Simulation summary

Pb₅Sb (R32), neutral Pb antisite on the Sb site, supercell size: 24 atoms, chemical potential limit: Pb-rich by SCAN (remark: doubtful: it includes the strain energy of another functional's geometry) → defect formation energy 0.04 eV
ZrVF6 (I4/mmm), neutral F interstitial, 32-atom cell, from the pure elements by r²SCAN → defect formation energy -2.64 eV
TiSiC2 (P1), neutral C vacancy (site 7 of 8), 48-atom cell, from the pure elements by r²SCAN → defect formation energy 1.63 eV
NbW3Se8 (Pmm2), neutral Se vacancy (site 1 of 4), 24-atom cell, from the pure elements by r2SCAN+D3(BJ) → defect formation energy 2.99 eV
PtPdSi₂ (Pmn2₁), neutral Si-site vacancy (site 2 of 2), 32-atom simulation cell, with respect to the elemental phases by SevenNet-l3i5 (machine-learned potential) → defect formation energy 0.71 eV
ordered In₀.₅Al₀.₅N (R3m), neutral In interstitial, 28-atom simulation cell, with respect to the elemental phases by LDA (remark: doubtful: it includes the strain energy of another functional's geometry) → defect formation energy 6.03 eV
Au₃Cd (Pm3̄m), neutral Au-site vacancy, supercell size: 32 atoms, chemical potential limit: Cd-rich by PBE (remark: doubtful) → defect formation energy 0.20 eV
ordered CoGe₀.₂₅Si₀.₇₅ (R3), neutral Ge antisite on the Si site, 32-atom simulation cell, with respect to the elemental phases by PBEsol → defect formation energy 0.93 eV
Hg₂ZnTe₃ (P1), neutral Hg-site vacancy (site 4 of 4), 24-atom simulation cell, with respect to the elemental phases by PBEsol → defect formation energy 1.42 eV
GaAlNP (R3m), neutral P antisite on the Al site, 28-atom simulation cell, with respect to the elemental phases by PBE+D4 (remark: doubtful: it includes the strain energy of another functional's geometry) → defect formation energy 1.75 eV
Ti₄HgPbC₂ (P6̄m2), neutral Ti interstitial, 32-atom simulation cell, with respect to the elemental phases by PBEsol → defect formation energy 3.80 eV
TiSi₂C₃ (I4̄m2), neutral C antisite on the Si site, 54-atom simulation cell, with respect to the elemental phases by PW91 (remark: doubtful: it includes the strain energy of another functional's geometry) → defect formation energy 4.00 eV